Computed values

We ran r²SCAN on LuAl intermetallic (Pbcm) and found that its elastic constant (C11) is 155 GPa, its elastic constant (C12) is 39.9 GPa, its elastic constant (C13) is 27.0 GPa, its elastic constant (C22) is 155 GPa, its elastic constant (C23) is 39.4 GPa and its elastic constant (C33) is 142 GPa. When CsLi(NH₂)₂ (P6₂22) is calculated with r²SCAN, the elastic constant (C11) is 29.3 GPa, the elastic constant (C12) is 13.6 GPa, the elastic constant (C13) is 12.7 GPa, the elastic constant (C33) is 53.0 GPa and the elastic constant (C44) is 8.6 GPa. When ErPdSn (Pnma) is calculated with r²SCAN, the elastic constant (C11) is 153 GPa, the elastic constant (C12) is 54.8 GPa, the elastic constant (C13) is 62.1 GPa, the elastic constant (C22) is 169 GPa, the elastic constant (C23) is 114 GPa and the elastic constant (C33) is 173 GPa. When glaserite-type K₃Na(SeO₄)₂ (P3̄m1) is calculated with r²SCAN, the elastic constant (C11) is 63.6 GPa, the elastic constant (C12) is 22.5 GPa, the elastic constant (C13) is 13.3 GPa, the elastic constant (C33) is 82.7 GPa, the elastic constant (C44) is 16.8 GPa and the elastic constant (C14) is -2.0 GPa. We ran r²SCAN+rVV10 on the vanadium tungsten telluride V₂WTe₆ (C2/m) and found that its elastic constant (C44) is 27.4 GPa, its elastic constant (C55) is 21.8 GPa, its elastic constant (C66) is 20.8 GPa, its elastic constant (C15) is 6.4 GPa, its elastic constant (C25) is -1.6 GPa and its elastic constant (C35) is 12.5 GPa. We ran r²SCAN on NiPt₃Al intermetallic (Cmcm) and found that its elastic constant (C44) is 98.5 GPa, its elastic constant (C55) is 127 GPa and its elastic constant (C66) is 103 GPa. When TiFe₆Sn₆ intermetallic (P6/mmm) is calculated with r²SCAN, the elastic constant (C11) is 215 GPa, the elastic constant (C12) is 72.9 GPa, the elastic constant (C13) is 49.8 GPa, the elastic constant (C33) is 228 GPa and the elastic constant (C44) is 51.2 GPa. When Sm₉Ga₄ intermetallic (I4/m) is calculated with r²SCAN, the elastic constant (C11) is 75.9 GPa, the elastic constant (C12) is 48.6 GPa, the elastic constant (C13) is 31.8 GPa, the elastic constant (C33) is 82.6 GPa, the elastic constant (C44) is 30.8 GPa and the elastic constant (C66) is 34.6 GPa. When C2H7MnO8P (P21/c) is calculated with r²SCAN+U+rVV10, the elastic constant (C11) is 66.7 GPa, the elastic constant (C12) is 23.5 GPa, the elastic constant (C13) is 27.1 GPa, the elastic constant (C22) is 95.7 GPa, the elastic constant (C23) is 41.8 GPa and the elastic constant (C33) is 79.9 GPa. We ran r²SCAN on the zirconium palladium antimonide Zr₃Pd₄Sb₄ (Pm) and found that its elastic constant (C44) is 45.4 GPa, its elastic constant (C55) is 39.0 GPa, its elastic constant (C66) is 49.9 GPa, its elastic constant (C15) is 0.5 GPa, its elastic constant (C25) is 6.1 GPa and its elastic constant (C35) is 1.7 GPa. We ran r²SCAN on Sr2IrO4 (I4/mmm) and found that its elastic constant (C11) is 276 GPa, its elastic constant (C12) is 126 GPa, its elastic constant (C13) is 69.7 GPa, its elastic constant (C33) is 264 GPa, its elastic constant (C44) is 61.2 GPa and its elastic constant (C66) is 47.9 GPa. We ran r²SCAN on MnFe₅ intermetallic (Cmmm) and found that its elastic constant (C11) is 273 GPa, its elastic constant (C12) is 47.7 GPa, its elastic constant (C13) is 120 GPa, its elastic constant (C22) is 278 GPa, its elastic constant (C23) is 139 GPa and its elastic constant (C33) is 181 GPa. When CaLaPtZn (Amm2) is calculated with r²SCAN, the elastic constant (C11) is 88.6 GPa, the elastic constant (C12) is 51.8 GPa, the elastic constant (C13) is 50.5 GPa, the elastic constant (C22) is 81.7 GPa, the elastic constant (C23) is 39.9 GPa and the elastic constant (C33) is 69.0 GPa. We ran r²SCAN on Pd₅Au₂In intermetallic (I4/mmm) and found that its elastic constant (C11) is 202 GPa, its elastic constant (C12) is 139 GPa, its elastic constant (C13) is 152 GPa, its elastic constant (C33) is 202 GPa, its elastic constant (C44) is 73.8 GPa and its elastic constant (C66) is 47.1 GPa. We ran r²SCAN on Mn3Al (Pmmm) and found that its elastic constant (C44) is 122 GPa, its elastic constant (C55) is 98.1 GPa and its elastic constant (C66) is 121 GPa. We ran r²SCAN on Nd2ScSi2 (P4/mbm) and found that its elastic constant (C11) is 141 GPa, its elastic constant (C12) is 39.9 GPa, its elastic constant (C13) is 53.8 GPa, its elastic constant (C33) is 133 GPa, its elastic constant (C44) is 75.3 GPa and its elastic constant (C66) is 50.8 GPa.